r2SCAN gives a single Cl atom inserted into amorphous Ir45Ta55 (in one cell, at the highest saddle of the easiest endless path, with nearby atoms Ta 2.35, Ir 2.38, Ta 2.38, Ta 2.39, Ir 2.50, Ta 2.91 Å away, without zero-point energy) (remark: not checked against measurements; for H in metallic glasses such barriers are mostly above the measured ones; a learned potential made the glass) an activation energy of permeation (per atom, from Cl2 gas) of 2.97 eV.

r2SCAN predicts that a single H atom inserted into amorphous Ta50C25N25 (average over simulation cells, zero-point energy not included) (remark: not checked against measurements; the chain of hops may not join up in DFT; a cell of the glass isn't fully settled; the settled glass's own saddles weren't calculated, which makes the barrier unsure; for H in metallic glasses such barriers are mostly above the measured ones; a learned potential made the glass) has an activation energy of permeation (per atom, from H2 gas) of 1.02 eV and an activation energy of diffusion of 1.52 eV.

PBEsol on rescaled r2SCAN geometries gives a single O atom inserted into amorphous W39Si23N38 (one supercell, rate-limiting saddle of the lowest-barrier percolating path, Si at 1.70 and 1.81 Å and N at 2.34 Å nearby, without ZPE) (remark: not checked against measurements; for H in metallic glasses such barriers are mostly above the measured ones; a learned potential made the glass) an activation energy of permeation (per atom, from triplet O2 gas) of -0.76 eV.